First-principles data

HISS gives a Sn dopant on a Ge site (site 2 of 3) in Ge3 O9 Ti1 Zr2 (P3) (substituted fraction x = 1/9) a calculated widest gap near the Fermi level of 4.146 eV and a calculated gap between filled and empty levels of 4.146 eV.

r2SCAN+D4 predicts that the (100) surface plane of okayamalite (Ca₂B₂SiO₇) (thickness t = 7.1 Å) has an electron affinity of 0.9 eV.